DFT-r2SCAN predicts that CdTe (F-43m) (in compression along [111], other stresses relaxed) has a compressive true stress σ_true at 12% compressive strain of 5.36 GPa, a compressive true stress σ_true at 14% compressive strain of 6.09 GPa, a compressive true stress σ_true at 16% compressive strain of 6.76 GPa, a compressive true stress σ_true at 18% compressive strain of 7.43 GPa, a compressive true stress σ_true at 20% compressive strain of 8.06 GPa and a compressive true stress σ_true at 22% compressive strain of 8.68 GPa.
DFT-r2SCAN gives cubic gallium(III) antimonide (F-43m) (compressed along the [111] axis, cell otherwise free to relax) (remark: past the first instability in r2SCAN) a compressive true stress σ_true at 16% compressive strain of 14.6 GPa, a compressive true stress σ_true at 18% compressive strain of 15.5 GPa and a compressive true stress σ_true at 20% compressive strain of 15.1 GPa.
RPBE predicts that cubic boron monoarsenide (F-43m) (compressed along the [100] axis, cell otherwise free to relax) has a compressive true stress σ_true at 24% compressive strain of 30.1 GPa, a compressive true stress σ_true at 26% compressive strain of 29.7 GPa and a compressive true stress σ_true at 28% compressive strain of 29.4 GPa.
DFT-PBEsol predicts that NbN (Fm-3m) (in compression along [111], other stresses relaxed) (remark: in r2SCAN the structure is unstable, or nearly so, even before it's strained) has a compressive true stress σ_true at 12% compressive strain of 32.7 GPa, a compressive true stress σ_true at 14% compressive strain of 35.2 GPa, a compressive true stress σ_true at 16% compressive strain of 37.0 GPa, a compressive true stress σ_true at 18% compressive strain of 37.4 GPa, a compressive true stress σ_true at 19% compressive strain of 36.9 GPa and a compressive true stress σ_true at 20% compressive strain of 36.0 GPa.
DFT-r2SCAN predicts that cubic indium monoarsenide (F-43m) (compressed along the [110] axis, cell otherwise free to relax) has a compressive true stress σ_true at 0.8% compressive strain of 0.63 GPa, a compressive true stress σ_true at 2% compressive strain of 1.61 GPa, a compressive true stress σ_true at 4% compressive strain of 3.37 GPa, a compressive true stress σ_true at 6% compressive strain of 5.29 GPa, a compressive true stress σ_true at 8% compressive strain of 7.30 GPa and a compressive true stress σ_true at 10% compressive strain of 9.47 GPa.
RPBE gives WC (P-6m2) (WC-type structure, in compression along [0001], other stresses relaxed) a compressive true stress σ_true at 0.8% compressive strain of 6.99 GPa, a compressive true stress σ_true at 2% compressive strain of 18.1 GPa, a compressive true stress σ_true at 4% compressive strain of 38.0 GPa, a compressive true stress σ_true at 6% compressive strain of 60.1 GPa, a compressive true stress σ_true at 8% compressive strain of 84.1 GPa and a compressive true stress σ_true at 10% compressive strain of 110.5 GPa.
DFT-r2SCAN predicts that monoclinic gallium sesquioxide (C2/m) (β-gallia structure, lattice parameters b < c < a, monoclinic angle 104°, compressed in the [001] direction with transverse and shear stresses relaxed) has a compressive true stress σ_true at 0.8% compressive strain of 1.88 GPa, a compressive true stress σ_true at 2% compressive strain of 4.76 GPa, a compressive true stress σ_true at 4% compressive strain of 9.62 GPa, a compressive true stress σ_true at 6% compressive strain of 14.6 GPa, a compressive true stress σ_true at 8% compressive strain of 20.0 GPa and a compressive true stress σ_true at 10% compressive strain of 25.3 GPa.